We ran HSE06-D3(BJ)//r²SCAN+rVV10 on the reaction Hf(NMe2)4 → HfC8H24N4(H)* (in which the surface's O-H bond parts, with what it took from the surface in brackets; Hf(NMe2)4 = tetrakis(dimethylamido)hafnium) at a full inhibitor layer of butyl(dimethylamino)dimethylsilane (bound by SiMe2(nBu)(NMe2) + H* → SiC6H15* + C2H7N; 2.5 per nm²) on a-HfO2 with an OH site density of 6.7 sites/nm² (1.19 nm² of surface per supercell) (remark: not checked against measurements; one patch of a glass that a learned potential made) and found that its ΔETS (vs. separated reactants) is 0.67 eV and its activation barrier relative to the adsorbed state is 1.51 eV.
We ran r²SCAN+rVV10 on a full inhibitor layer of 3-hexyne (bound by hexyne + H* → C6H11*) on TiN(111) surface with a full O monolayer at bulk-continuation N sites, one in three O present as O-H (1.62 nm² periodic slab, molecular surface concentration 3.1 nm⁻²) and found that its mean d_C-O at the adsorbate-surface interface is 1.41 Å, its mean net Bader charge of the largest adsorbed fragment per molecule is 0.61 e and its difference in cell dipole moment, inhibited minus uninhibited surface (positive if its positive end points outward) is 0.02 e Å.
When H2 adsorbed on a full inhibitor layer of butyltrihydroxysilane (bound by Si(nBu)(OH)3 + H* → SiC4H11O2* + H2O; 2.8 per nm²) on a-SiO2 with an OH site density of 4.1 sites/nm² (1.45 nm² of surface per supercell) is calculated with ωB97M-V//r²SCAN+rVV10 (remark: r2SCAN+rVV10 missed its lab check on layers' densities and losses; one patch of a glass that a learned potential made; the slab has a lower form), the ΔE_ads for the molecularly adsorbed state (negative = stable) is -0.09 eV.